Calculated properties

r2SCAN0 run on Li2CdSiTe2Se2 (C2) finished: calculated energy band gap = 3.33 eV
HSE06 run on BaN3Cl (P2_1/m), neutral Ar at an interstitial site, 30-atom cell, from the pure elements finished: formation enthalpy = 2.07 eV
SCAN run on In2GaTe2Se (I4mm), neutral missing Te atom (next to 1 Ga and 5 In), 30-atom cell, from the pure elements (remark: doubtful: it includes the strain energy of another functional's geometry) finished: formation enthalpy = 0.99 eV
vdW-DF3-opt1 run on Nb6MoRu (I4/mmm) (remark: doubtful: it includes the strain energy of another functional's geometry) finished: E_form = -0.15 eV/atom
HSE06 run on (110)-oriented Sc3AgIn2 surface (P4/mmm), 4.7 Å film finished: calculated energy band gap = 0.00 eV
r2SCAN run on (11-20)-oriented BaRhBiO6 surface (P312), 10.8 Å film finished: electron affinity = 5.80 eV
HSE06 run on Heusler ScCu2Ga (Fm-3m), Lu substituting for Sc, 1 in 8 finished: near-Fermi-level density of states (DOS, window half-width ≈ 0.4 eV) = 0.257 states/eV per atom
r2SCAN+SOC run on Zr4RhCu3 (R-3m), Au-on-Rh substitution, 1 in 4 finished: near-Fermi-level density of states (DOS, window half-width ≈ 0.4 eV) = 0.883 states/eV per atom
HSE06 run on Ba4AsBr5 (Immm), (100) surface, 4.9 Å film finished: calculated energy band gap = 2.30 eV
LDA run on SnPo (F-43m) finished: E_form = 0.21 eV/atom
PBEsol+SOC run on (110)-oriented RhPdNiAl surface (F-43m), 6.3 Å film finished: near-Fermi-level density of states (DOS, window half-width ≈ 0.2 eV) = 1.054 states/eV per atom, maximum local spin moment = 0.679 μB, largest orbital moment magnitude on any atom = 0.069 μB
r2SCAN run on TiPt6Sn (P4/mmm), Pb-on-Sn substitution, 1 in 4 finished: near-Fermi-level density of states (DOS, window half-width ≈ 0.4 eV) = 0.411 states/eV per atom